Simulation summary

According to DFT-r2SCAN, a Ga atom (neighbours O at 1.85, 1.90 and 1.92 Å; H at 1.53 Å; nearest metal Zn at 2.90 Å; 1.53 Å from the defect) at an O vacancy holding two H (charge +2; as one H on metal and a hydroxyl; the missing O was bonded to 3 Ga; nearest metals Ga at 1.6 Å, Ga at 2.6 Å, Ga at 3.0 Å, Ga at 3.3 Å and Ga at 3.3 Å) in Ga-Zn-O in the amorphous phase (Ga:Zn at. ratio 5:1) (remark: such values missed their lab check; a learned potential made the glass) has a C_Q(⁷¹Ga) of -33.6 MHz and a η$_Q$ of 0.55.
According to HSE06 on r²SCAN geometries, an O atom (bonded to 1 In and 2 Ga; to 3 Ga without the defect; 2.30 Å from the defect) at an O vacancy (charge +2; the missing O was bonded to 3 In and 1 Ga; nearest metals In at 2.4 Å, In at 2.5 Å, In at 2.5 Å, Ga at 2.5 Å and Ga at 3.2 Å) in amorphous mixed oxide of indium, gallium and zinc in the atomic proportions 1:4:1 (remark: such values missed their lab check; a learned potential made the glass; includes a lasting rearrangement of the glass) has a ¹⁷O quadrupolar coupling constant C_Q of 6.17 MHz.
At the ωB97X-D3(BJ) level, the SiHCl$_3$ + SiF$_4$ → SiCl$_3$F + SiHF$_3$ TS (ligand exchange, gas phase) (singlet PES) shows an interatomic distance R(Si-H) of the incipient bond of 1.61 angstrom and a Mayer bond order (MBO) of the Si–H bond being formed of 0.50.
At the r²SCAN+rVV10//rev-vdW-DF2 level, HI* + Cl* → HCl* + I* over Ir(111) at an Cl precoverage of 7.8 per nm² (surface cell area 1.03 nm²) (remark: not checked against measurements; the layer rearranges into a higher form than its reference, and a lower one may exist; the search may have missed a lower arrangement of the layer) shows a ΔE of reaction with adsorbates at infinite separation of -0.75 eV.
At the rev-vdW-DF2//r²SCAN+rVV10 level, the etch step (*Si)2(*SiH)SiH + H2O(g) + H2O(g) → (*Si)2SiH(OH) + *SiH2 + H2O(g) (H2O breaking the Si-Si dimer bond, with a second H2O as the proton's relay) on Si(100)-(2×1), with one H on each dimer atom (1.18 nm² cell) (remark: not checked against measurements) shows a co-adsorption energy of both molecules before reaction (negative if bound) of -0.56 eV.
At the optB88-vdW//rev-vdW-DF2 level, Si$_3$H$_8$(a) → SiH$_3$SiH$_2$(a) + SiH$_3$(a) on Si-terminated TaSi$_2$(10$\bar{1}$2) with 7.9 adsorbed CH$_3$ per nm² (surface cell area 1.53 nm²) (remark: the same calculation in rev-vdW-DF2 missed its lab check on clean surfaces' barriers; the surface itself rearranges; the layer rearranges into a lower form than its reference; an adsorbed state may be short-lived; it may split as it lands; the layer has a lower arrangement that the search missed; counts from the reactant's rearranged layer; the top may be too high, as its layer is in a higher form than the reactant's; further bonds break past the saddle) shows a barrier height from the adsorbed reactant to the transition state of 1.31 eV.
According to DFT-PBEsol, a single Co adatom on bare AlN(10-10) (unreacted with the surface) (remark: the same calculation in r2SCAN+rVV10 missed its lab check) has an adatom binding energy E$_b$, free-atom reference (positive = bound) of 3.31 eV.
According to TASK, V_In + 3 H near the a-HfO$_2$/a-In$_2$O$_3$ interface (in the amorphous In$_2$O$_3$, 3.0 Å away from interface 1) (remark: one site in one model; a metastable level in HSE06; the glass itself may hold the carrier; includes a wider rearrangement of the stack; an unsure charge correction; the same calculation in HSE06 missed its lab check) has an ε(+6/+4) − E$_{VBM}$, a-In$_2$O$_3$ of 0.99 eV.
According to PBE0-D3(BJ)//ωB97X-D3(BJ), the gas-phase ligand exchange Si(CH3)4 + SiH3N(CH3)2 → Si(CH3)3(N(CH3)2) + SiH3CH3 (remark: not checked against measurements) has a H(products) − H(reactants) at 298 K of -6.5 kJ/mol.
According to DFT-r2SCAN, a Zn atom (bonded to 3 O; 3.31 Å from the defect) at an O vacancy holding one H (charge +1; as H on metal; the missing O was bonded to 2 In, 1 Ga and 1 Zn; nearest metals In at 2.0 Å, Zn at 2.1 Å, In at 2.4 Å, Ga at 3.0 Å and Ga at 3.3 Å) in amorphous mixed oxide of indium, gallium and zinc in the atomic proportions 1:3:2 (remark: not checked against measurements; a learned potential made the glass; without the cell's charged background, about 0.2 eV higher per unit of positive charge; with the core hole its sign may differ) has an initial-state Zn 1s binding energy relative to the average for zinc in the defect-free film of 0.78 eV and a Zn 1s binding energy shift in the initial-state approximation, relative to the same atom without the defect of 0.02 eV.
According to PBEsol at r²SCAN's lattice, a pair made of a boron-on-gallium substitution and a cadmium-on-gallium substitution in wurtzite GaN (charge -1, C1 symmetry, local vibrational mode: the highest of 7, mainly a stretch of N-B) has a harmonic frequency of 828 1/cm.
According to harmonic transition-state theory on r²SCAN+rVV10//rev-vdW-DF2, MoO$_2$Br$_2$* dissociation to MoOBr$_2$* + O* over O-precovered (12.1 nm⁻²), Si-terminated tetragonal MoSi$_2$(112) (surface cell area 1.24 nm²) (remark: the same calculation in rev-vdW-DF2 missed its lab check on clean surfaces' barriers; the layer has a lower arrangement that the search missed; the surface itself rearranges; may include a further rebuilding of the surface; any barrier to entering the layer is left out; only an estimate, as no saddle converged; may be too fast, as any rise to the separated fragments isn't counted) has a log10(s$_r$) at 300 °C, with s$_r$ the reactive sticking coefficient without blocking by the layer of 0.0.
According to r²SCAN on HSE06 geometries, La on Hf's site next to interstitial Li in monoclinic HfO2 (P21/c) (charge +1, spin 1/2, about C1 symmetry, nucleus: Hf with 7 O at 1.99 to 2.26 Å, 2.23 Å from the atom with the most spin) has a net unpaired spin inside the atomic Voronoi polyhedron of -0.012 electrons.
At the DFT-r2SCAN level, a Ga atom (bonded to 4 O; 2.52 Å from the defect) at an O vacancy holding one H (charge +1; as H on metal; the missing O was bonded to 2 Ga and 1 Zn; nearest metals Ga at 1.7 Å, Zn at 2.0 Å, Ga at 2.5 Å, Zn at 2.9 Å and Ga at 3.1 Å) in Ga-Zn-O in the amorphous phase (Ga:Zn at. ratio 2:1) (remark: not checked against measurements; a learned potential made the glass; includes a lasting rearrangement of the glass; without the cell's charged background, about 0.2 eV higher per unit of positive charge; with the core hole its sign may differ) shows an initial-state Ga 1s binding energy relative to the average for gallium in the defect-free film of 0.23 eV and a Ga 1s binding energy shift in the initial-state approximation, relative to the same atom without the defect of -0.11 eV.
According to r²SCAN-D4//ωB97X-D3(BJ), the product complex of the gas-phase abstraction Pt(CH3)3Cp + O → Pt(CH2)(CH3)2Cp + OH (on the triplet surface) (remark: not checked against measurements) has a relative enthalpy ΔH at 298 K (isolated reactants taken as zero) of -72.1 kJ/mol.
According to r²SCAN+rVV10//rev-vdW-DF2, the reaction Rh(EtCp)(cod)* → Rh(EtCp)* + cod* on Rh(211) precovered with 1.1 (EtCp) per nm² (1.78 nm² cell, cod: 1,5-cyclooctadiene) (remark: the same calculation in rev-vdW-DF2 missed its lab check on clean surfaces' barriers; DFT didn't follow the whole path; the slab's lower magnetic state isn't used) has an E$_a$,app (from the gas-phase reactant) of -3.09 eV.